Formula, Symmetry, Theory, Result
Cs2YScS4, P-3m1, r²SCAN, calculated band gap 2.3 eV
ZrSnTe, P4/nmm, PBEsol, formation energy -0.8 eV per atom
HfCo2B2, I4/mmm, HSE06, lowest optical phonon at the zone centre (negative if imaginary) 176.5 cm⁻¹
Ge2Pb7C, R3m, HSE06, formation energy 0.7 eV per atom
Ti6Zn2AlIn3, I4mm, PBEsol, density of states within about 0.4 eV of the Fermi level 0.906 states/eV per atom
Mg2CuAlSe4, I-42m, SOGGA, calculated smallest direct gap 1.382 eV
Hf2MoIn, P4/mmm, r²SCAN, lattice constant a 3.450 Å; lattice constant c 6.706 Å; density 11.81 g/cm³; mean distance to the nearest neighbour 2.914 Å; shortest distance from Mo to its first shell of neighbours 2.866 Å; longest distance from Mo to its first shell of neighbours 2.866 Å
NiAu3, P4/mmm, HSE06, lowest optical phonon at the zone centre (negative if imaginary) 77.49 cm⁻¹